Calculated properties

Calculations on the reaction cyclo[C(CH2CH3)CH(O)CHCHCHCH]* + O* → cyclo[C(CH2CH2)CH(O)CHCHCHCH]* + OH* on Ru(10-11) with optB88-vdW//rev-vdW-DF2 (remark: the same calculation in rev-vdW-DF2 missed its lab check) yield an E_TS − E_IS, with the reactants adsorbed separately as the initial state of 1.48 eV.

With RPBE//rev-vdW-DF2, we obtain for the reaction CH3CCHC(CH)O* + O* → CH3CCHC(C)O* + OH* on Mo(321) an E_TS − E_IS, with the reactants adsorbed separately as the initial state of 1.18 eV.